Computed values

MgZn2S2Se (space group Imm2) | r2SCAN+D3(BJ)-ATM | energy of formation -1.2 eV per atom